crystal  symmetry  system  theory  remark  result  experiment
TiTe  P-6m2  -  r2SCAN  -  E_f -0.72 eV atom⁻¹  -
PNBr2  Cmc21  -  rev-vdW-DF2  -  directionally averaged hole effective mass (harmonic mean) 1.745 m_e  -
ordered InSe0.5S0.5  P4/nmm  2 + 2 superlattice  PBEsol  -  bulk modulus K 62 GPa  -
CdAgCsSe2  I-4m2  -  mBJ  -  effective mass of electrons 0.28 m_e  -
AuPdVTa5  Pm  2 + 2 superlattice  PET-OMat-S (machine-learned potential)  -  E_f -0.07 eV atom⁻¹  -
ScLuCs2Te4  R-3m  1 + 1 superlattice  r2SCAN  -  directionally averaged hole effective mass (harmonic mean) 0.340 m_e  -
La2AgAuIn6  P4mm  1 + 1 superlattice  PET-OMAD-S (machine-learned potential)  -  modulus of rigidity (Hill average) 17.84 GPa; isotropic Young's modulus in the Voigt–Reuss–Hill (VRH) scheme 48.89 GPa; Poisson's ratio (Hill) 0.370; v_L (polycrystal) 3.198 km/s; polycrystalline transverse sound velocity 1.452 km/s; elastic Debye temperature θ_D 166.8 K  -
AgFeCo8  P2/c  2 + 2 superlattice  r2SCAN  -  E_f 0.12 eV atom⁻¹  -
Pd5Pt5Ru2  Pmmm  1 + 1 superlattice  PBEsol  -  D(E) averaged from about 0.4 eV below to about 0.4 eV above E_F 1.473 states/eV per atom  -
Mo2C  P-3m1  -  HSEsol  -  calculated bandgap energy 0.00 eV  MoC0.5 (alloy, β, hexagonal, P63/mmc): band gap 0 eV (a metal, no gap)
ReMoB2  P2/c  2 + 2 superlattice  TM  doubtful: it includes the strain energy of another functional's geometry  E_f -0.38 eV atom⁻¹  -
ordered AlAs0.5P0.5  P-6m2  3 + 3 superlattice  PBEsol  -  V/N 16.9 Å^3/atom  -
CoPt3Fe2  P4/mmm  -  r2SCAN  -  E_f -0.28 eV atom⁻¹  -
Y3CdN  P4/mmm  -  r2SCAN  -  V/N 22.4 Å^3/atom  -
B1 ScN  -  -  WC  -  E_f -2.11 eV atom⁻¹  formation enthalpy -75 kcal/mol (298 K)
ordered Mg0.5Cd0.5Se  P4/mmm  -  PBEsol  -  V/N 21.5 Å^3/atom  -
orthorhombic perovskite NbKO3  -  -  PBEsol  -  effective mass of electrons 0.47 m_e  -
Pd2Pt2CoNi  P4mm  1 + 1 superlattice  HSE06  -  calculated bandgap energy 0.00 eV  -
PtNiNb2  Pmm2  3 + 3 superlattice  PBEsol  -  E_f -0.40 eV atom⁻¹  -
Ir2ZrSi  Cmcm  -  MS2  doubtful: it includes the strain energy of another functional's geometry  E_f -0.89 eV atom⁻¹  -
ScInTe2  R3m  -  HSE06  -  calculated bandgap energy 0.00 eV  -
PtNiPd2Si2  Pmm2  3 + 3 superlattice  r2SCAN  -  avg. distance from Pt to its 8 NNs 2.545 Å  -
Ta2S  P4/nmm  -  rev-vdW-DF2  -  calculated bandgap energy 0.00 eV  -
CaTlSCl  -  sheet, two layers, parallel, Tl over Cl  HSE06  -  calculated bandgap energy 1.53 eV  -